DFT results

compound; symmetry; case; method; remark; result
Mg₂N₃Nb; C2/c, no. 15; -; TPSS; -; mean electron effective mass 0.61 m_e
HfSSe₃Zr; Cm, no. 8; -; r²SCAN+rVV10; doubtful: it includes the strain energy of another functional's geometry; formation energy -1.64 eV/atom
Co₇IrSi₈; R3, no. 146; Mn_Co (site 3 of 3), on 1 of 14 sublattice sites; DFT (PBEsol); -; substitution energy 0.61 eV
O₃PbSn; R-3, no. 148; (11-20) facet, slab thickness = 8.2 Å; DFT (PBEsol); -; surface energy 0.69 J/m2
KRhSeS; C2/m; -; LAK; doubtful: it includes the strain energy of another functional's geometry; formation energy -0.91 eV/atom
Cr₄CuS₈Zn; I-4m2, no. 119; neutral V_S (next to 3 Cr and 1 Cu), supercell size: 28 atoms, reference: pure elements; HSE06 hybrid DFT; doubtful: it includes the strain energy of another functional's geometry; formation energy 1.28 eV
C₂Ge₃Si₄Sn; Imm2, no. 44; (100) facet, slab thickness = 5.2 Å; GAM; -; work function 4.38 eV
AlPd₁₄V; P4/mmm, no. 123; neutral vanadium-on-palladium antisite defect (site 4 of 5), supercell size: 32 atoms, reference: pure elements; DFT-LDA; doubtful: it includes the strain energy of another functional's geometry; formation energy -0.46 eV